Computed values

Q: What does r2SCAN give for monoclinic Rb<sub>3</sub>NpO<sub>4</sub>(OH)<sub>2</sub>·3H<sub>2</sub>O (#15)?
A: The vibrational free energy (50 K) is 150 meV/atom, the vibrational free energy (100 K) is 147 meV/atom, the vibrational free energy (200 K) is 135 meV/atom, the vibrational free energy (298 K) is 116 meV/atom, the vibrational free energy (600 K) is 30 meV/atom and the vibrational free energy (1000 K) is -129 meV/atom.

Q: What does r2SCAN give for SrCF (C2/m)?
A: The vibrational free energy (50 K) is 56 meV/atom, the vibrational free energy (100 K) is 53 meV/atom, the vibrational free energy (200 K) is 39 meV/atom, the vibrational free energy (298 K) is 16 meV/atom, the vibrational free energy (600 K) is -97 meV/atom and the vibrational free energy (1000 K) is -302 meV/atom.

Q: What does r2SCAN+rVV10 give for rhombohedral ScSe<sub>3</sub>Y (#146)?
A: The vibrational free energy (50 K) is 27 meV/atom, the vibrational free energy (100 K) is 23 meV/atom, the vibrational free energy (200 K) is 2 meV/atom, the vibrational free energy (298 K) is -30 meV/atom, the vibrational free energy (600 K) is -171 meV/atom and the vibrational free energy (1000 K) is -418 meV/atom.

Task: estimate the r2SCAN+rVV10 result for orthorhombic BaS<sub>4</sub>Tm<sub>2</sub> (#62).
Answer: vibrational free energy (50 K) 32 meV/atom, vibrational free energy (100 K) 28 meV/atom, vibrational free energy (200 K) 10 meV/atom, vibrational free energy (298 K) -20 meV/atom, vibrational free energy (600 K) -153 meV/atom and vibrational free energy (1000 K) -388 meV/atom

Q: What does r2SCAN+rVV10 give for C9H6N12S4Zn4 (R3m)?
A: The vibrational free energy (50 K) is 147 meV/atom, the vibrational free energy (100 K) is 145 meV/atom, the vibrational free energy (200 K) is 136 meV/atom, the vibrational free energy (298 K) is 122 meV/atom, the vibrational free energy (600 K) is 51 meV/atom and the vibrational free energy (1000 K) is -86 meV/atom.

Q: What does r2SCAN give for orthorhombic BiS<sub>2</sub>Sc<sub>4</sub> (#63)?
A: The vibrational free energy (50 K) is 37 meV/atom, the vibrational free energy (100 K) is 34 meV/atom, the vibrational free energy (200 K) is 18 meV/atom, the vibrational free energy (298 K) is -9 meV/atom, the vibrational free energy (600 K) is -132 meV/atom and the vibrational free energy (1000 K) is -354 meV/atom.

Task: estimate the r2SCAN+U result for rhombohedral B<sub>2</sub>GeNiO<sub>6</sub> (#148).
Answer: vibrational free energy (50 K) 106 meV/atom, vibrational free energy (100 K) 106 meV/atom, vibrational free energy (200 K) 101 meV/atom, vibrational free energy (298 K) 92 meV/atom, vibrational free energy (600 K) 34 meV/atom and vibrational free energy (1000 K) -92 meV/atom

Q: What does r2SCAN+rVV10 give for hexagonal As<sub>4</sub>Ba<sub>3</sub>P<sub>2</sub>Sr<sub>3</sub> (#189)?
A: The vibrational free energy (50 K) is 23 meV/atom, the vibrational free energy (100 K) is 17 meV/atom, the vibrational free energy (200 K) is -7 meV/atom, the vibrational free energy (298 K) is -44 meV/atom, the vibrational free energy (600 K) is -199 meV/atom and the vibrational free energy (1000 K) is -464 meV/atom.

Task: estimate the r2SCAN result for rhombohedral AgF<sub>7</sub>Y<sub>2</sub> (#166).
Answer: vibrational free energy (50 K) 43 meV/atom, vibrational free energy (100 K) 40 meV/atom, vibrational free energy (200 K) 25 meV/atom, vibrational free energy (298 K) 0.0 meV/atom, vibrational free energy (600 K) -116 meV/atom and vibrational free energy (1000 K) -328 meV/atom

Q: What does r2SCAN give for Mo2N (P63/mmc)?
A: The vibrational free energy (50 K) is 56 meV/atom, the vibrational free energy (100 K) is 55 meV/atom, the vibrational free energy (200 K) is 45 meV/atom, the vibrational free energy (298 K) is 27 meV/atom, the vibrational free energy (600 K) is -66 meV/atom and the vibrational free energy (1000 K) is -246 meV/atom.

Task: estimate the r2SCAN+U result for trigonal CoIrLaO<sub>6</sub> (#149).
Answer: vibrational free energy (50 K) 69 meV/atom, vibrational free energy (100 K) 67 meV/atom, vibrational free energy (200 K) 57 meV/atom, vibrational free energy (298 K) 41 meV/atom, vibrational free energy (600 K) -45 meV/atom and vibrational free energy (1000 K) -214 meV/atom

Task: estimate the r2SCAN+rVV10 result for trigonal FRhS (#156).
Answer: vibrational free energy (50 K) 51 meV/atom, vibrational free energy (100 K) 49 meV/atom, vibrational free energy (200 K) 38 meV/atom, vibrational free energy (298 K) 18 meV/atom, vibrational free energy (600 K) -81 meV/atom and vibrational free energy (1000 K) -271 meV/atom

Q: What does r2SCAN give for tetragonal InPt<sub>2</sub>SbZr<sub>2</sub> (#122)?
A: The vibrational free energy (50 K) is 27 meV/atom, the vibrational free energy (100 K) is 23 meV/atom, the vibrational free energy (200 K) is 2 meV/atom, the vibrational free energy (298 K) is -30 meV/atom, the vibrational free energy (600 K) is -171 meV/atom and the vibrational free energy (1000 K) is -418 meV/atom.

Task: estimate the r2SCAN+rVV10 result for Mg2Cd3Se5 (I-4m2).
Answer: vibrational free energy (50 K) 27 meV/atom, vibrational free energy (100 K) 21 meV/atom, vibrational free energy (200 K) -3 meV/atom, vibrational free energy (298 K) -38 meV/atom, vibrational free energy (600 K) -188 meV/atom and vibrational free energy (1000 K) -447 meV/atom

Q: What does r2SCAN give for Li2WO4 (R-3)?
A: The vibrational free energy (50 K) is 75 meV/atom, the vibrational free energy (100 K) is 73 meV/atom, the vibrational free energy (200 K) is 64 meV/atom, the vibrational free energy (298 K) is 47 meV/atom, the vibrational free energy (600 K) is -37 meV/atom and the vibrational free energy (1000 K) is -203 meV/atom.

Task: estimate the r2SCAN result for Sr4Zr3TiO12 (P-1).
Answer: vibrational free energy (50 K) 56 meV/atom, vibrational free energy (100 K) 54 meV/atom, vibrational free energy (200 K) 42 meV/atom, vibrational free energy (298 K) 22 meV/atom, vibrational free energy (600 K) -77 meV/atom and vibrational free energy (1000 K) -265 meV/atom

Task: estimate the r2SCAN result for Li3NbO4 (P2/c).
Answer: vibrational free energy (50 K) 70 meV/atom, vibrational free energy (100 K) 69 meV/atom, vibrational free energy (200 K) 63 meV/atom, vibrational free energy (298 K) 49 meV/atom, vibrational free energy (600 K) -28 meV/atom and vibrational free energy (1000 K) -185 meV/atom

Task: estimate the r2SCAN result for Ba(OH)Br (Pnma).
Answer: vibrational free energy (50 K) 92 meV/atom, vibrational free energy (100 K) 87 meV/atom, vibrational free energy (200 K) 67 meV/atom, vibrational free energy (298 K) 37 meV/atom, vibrational free energy (600 K) -91 meV/atom and vibrational free energy (1000 K) -315 meV/atom

Q: What does r2SCAN give for RbErO2 (No. 166)?
A: The vibrational free energy (50 K) is 45 meV/atom, the vibrational free energy (100 K) is 42 meV/atom, the vibrational free energy (200 K) is 27 meV/atom, the vibrational free energy (298 K) is 2 meV/atom, the vibrational free energy (600 K) is -112 meV/atom and the vibrational free energy (1000 K) is -322 meV/atom.

Q: What does r2SCAN give for cubic NSc?
A: The vibrational free energy (50 K) is 71 meV/atom, the vibrational free energy (100 K) is 70 meV/atom, the vibrational free energy (200 K) is 65 meV/atom, the vibrational free energy (298 K) is 53 meV/atom, the vibrational free energy (600 K) is -19 meV/atom and the vibrational free energy (1000 K) is -171 meV/atom.

Task: estimate the r2SCAN result for trigonal BaCaGe<sub>2</sub>Mg<sub>2</sub> (#164).
Answer: vibrational free energy (50 K) 27 meV/atom, vibrational free energy (100 K) 22 meV/atom, vibrational free energy (200 K) -1 meV/atom, vibrational free energy (298 K) -34 meV/atom, vibrational free energy (600 K) -181 meV/atom and vibrational free energy (1000 K) -435 meV/atom

Task: estimate the r2SCAN+rVV10 result for rhombohedral AgBa<sub>3</sub>S<sub>6</sub>U (#167).
Answer: vibrational free energy (50 K) 26 meV/atom, vibrational free energy (100 K) 19 meV/atom, vibrational free energy (200 K) -6 meV/atom, vibrational free energy (298 K) -42 meV/atom, vibrational free energy (600 K) -197 meV/atom and vibrational free energy (1000 K) -461 meV/atom

Q: What does r2SCAN give for monoclinic AlCaN<sub>3</sub>Si (#4)?
A: The vibrational free energy (50 K) is 92 meV/atom, the vibrational free energy (100 K) is 91 meV/atom, the vibrational free energy (200 K) is 86 meV/atom, the vibrational free energy (298 K) is 76 meV/atom, the vibrational free energy (600 K) is 13 meV/atom and the vibrational free energy (1000 K) is -122 meV/atom.

Task: estimate the r2SCAN result for GdCoGa2 (Cmmm).
Answer: vibrational free energy (50 K) 27 meV/atom, vibrational free energy (100 K) 22 meV/atom, vibrational free energy (200 K) 1 meV/atom, vibrational free energy (298 K) -32 meV/atom, vibrational free energy (600 K) -176 meV/atom and vibrational free energy (1000 K) -427 meV/atom

Q: What does r2SCAN give for Sr(OH)2 (Pnma)?
A: The vibrational free energy (50 K) is 149 meV/atom, the vibrational free energy (100 K) is 147 meV/atom, the vibrational free energy (200 K) is 138 meV/atom, the vibrational free energy (298 K) is 123 meV/atom, the vibrational free energy (600 K) is 43 meV/atom and the vibrational free energy (1000 K) is -110 meV/atom.

Q: What does r2SCAN+rVV10 give for hexagonal Cl<sub>3</sub>MgRb (#194)?
A: The vibrational free energy (50 K) is 28 meV/atom, the vibrational free energy (100 K) is 22 meV/atom, the vibrational free energy (200 K) is -1 meV/atom, the vibrational free energy (298 K) is -36 meV/atom, the vibrational free energy (600 K) is -184 meV/atom and the vibrational free energy (1000 K) is -439 meV/atom.

Q: What does r2SCAN+U give for rhombohedral BaNi<sub>2</sub>O<sub>8</sub>V<sub>2</sub> (#148)?
A: The vibrational free energy (50 K) is 69 meV/atom, the vibrational free energy (100 K) is 68 meV/atom, the vibrational free energy (200 K) is 58 meV/atom, the vibrational free energy (298 K) is 41 meV/atom, the vibrational free energy (600 K) is -47 meV/atom and the vibrational free energy (1000 K) is -219 meV/atom.

Task: estimate the r2SCAN+U result for monoclinic Ca<sub>2</sub>MnO<sub>6</sub>Rh (#11).
Answer: vibrational free energy (50 K) 63 meV/atom, vibrational free energy (100 K) 62 meV/atom, vibrational free energy (200 K) 55 meV/atom, vibrational free energy (298 K) 40 meV/atom, vibrational free energy (600 K) -43 meV/atom and vibrational free energy (1000 K) -210 meV/atom

Q: What does r2SCAN give for monoclinic O<sub>8</sub>TlV<sub>3</sub> (#11)?
A: The vibrational free energy (50 K) is 72 meV/atom, the vibrational free energy (100 K) is 69 meV/atom, the vibrational free energy (200 K) is 57 meV/atom, the vibrational free energy (298 K) is 38 meV/atom, the vibrational free energy (600 K) is -54 meV/atom and the vibrational free energy (1000 K) is -231 meV/atom.

Task: estimate the r2SCAN+rVV10 result for orthorhombic CdCsGdSe<sub>3</sub> (#63).
Answer: vibrational free energy (50 K) 19 meV/atom, vibrational free energy (100 K) 11 meV/atom, vibrational free energy (200 K) -18 meV/atom, vibrational free energy (298 K) -58 meV/atom, vibrational free energy (600 K) -228 meV/atom and vibrational free energy (1000 K) -512 meV/atom

Task: estimate the r2SCAN result for ZrGeSb (P4/nmm).
Answer: vibrational free energy (50 K) 28 meV/atom, vibrational free energy (100 K) 24 meV/atom, vibrational free energy (200 K) 4 meV/atom, vibrational free energy (298 K) -27 meV/atom, vibrational free energy (600 K) -165 meV/atom and vibrational free energy (1000 K) -408 meV/atom

Task: estimate the r2SCAN result for BaMg2Hf2O7 (I4/mmm).
Answer: vibrational free energy (50 K) 61 meV/atom, vibrational free energy (100 K) 59 meV/atom, vibrational free energy (200 K) 49 meV/atom, vibrational free energy (298 K) 31 meV/atom, vibrational free energy (600 K) -61 meV/atom and vibrational free energy (1000 K) -240 meV/atom